DFT results

sodium zinc antimonide in P4/nmm, no. 129, relaxed using the r2SCAN functional
functional: LAK + Boltzmann transport with a constant mean free path
remark: the same calculation in r2SCAN missed its lab check; its Fermi surface is small, so slight doping could change this greatly; it has a gap, or nearly one, in some functional, so may be no metal; so anisotropic that a polycrystal's value can lie far from the mean
ordinary Hall coefficient for B ∥ a and ωcτ ≪ 1 at 295 K (RH < 0 for electrons): 443 ×10⁻¹⁰ m³/C
ordinary Hall coefficient R0 in the low-field limit (T = 295 K, H ∥ c, negative for electrons): -84.2 ×10⁻¹⁰ m³/C
ordinary ⟨RH⟩ (295 K, B → 0, orientation average): 267 ×10⁻¹⁰ m³/C

amorphous indium gallium zinc oxide with an atomic ratio of In:Ga:Zn = 1:3:6, nearest metal to an H on metal at an O vacancy holding one H (charge -1; with two electrons trapped on metals)
functional: HSE06 on r2SCAN geometries
remark: such values missed their lab check; a learned potential made the glass; some sites may ionize in a larger cell; some sites include a lasting rearrangement of the glass; most sites are probably less stable than at charge +1
average magnitude of C_Q(⁶⁷Zn) over 4 such Zn sites: 17.3 MHz
⁶⁷Zn NMR quadrupolar coupling magnitude abs(C_Q), lowest of 4 Zn sites: 14.1 MHz
4-site maximum of the magnitude of C_Q = eQV_zz/h for Zn-67 where the atom in question is Zn: 19.0 MHz
1σ variation over 4 Zn sites in the unsigned ⁶⁷Zn NMR quadrupolar coupling C_Q: 2.2 MHz